{"formula": "bare Ru(0001) surface", "case": "surface Ru atom (bonded to 9 Ru, and to Al of the adsorbate; level with the adsorbate-free surface's top heavy atom; one of 2 alike) beside reacted AlMe2(OiPr) (split into C4H10AlO (on Ru) and CH3 (on Ru)), θ = 0.99 nm⁻²", "xc": "r²SCAN ΔSCF on r²SCAN+rVV10 geometries", "remark": "its lab check passed, but had no case like this; other products may be lower", "core-level Ru 3d5/2 binding energy (from the Fermi level, calibrated to one measured line) [eV]": 279.55, "core-level Ru 3d5/2 binding-energy shift (relative to the substrate's own line) [eV]": -0.45, "initial-state part of the Ru 3d5/2 shift (relative to the substrate's own line) [eV]": -0.41, "final-state (screening) part of the Ru 3d5/2 shift (relative to the substrate's own line) [eV]": -0.04}